First-principles data

LDA+SOC predicts that monoclinic Ge1 Hf1 N4 Sn2 (space group Cm, monoclinic) has a theoretical smallest direct gap of 1.509 eV.